Computed values

| Compound | Symmetry | measured | Functional | Calculated lowest direct bandgap [eV] |
|---|---|---|---|---|
| Cs2Zn3N2Te | #191 | - | PBE+D3(BJ) | 0.533 |
| cubic CsPbCl3 | - | - | PW91 | 2.201 |
| La2GaAlO6 | #123 | - | PBEsol+D3 | 3.497 |
| SnO2 | #152 | SnO2 (P42/mnm): band gap = 3.6 eV (bulk) | HSE06@PBE | 3.288 |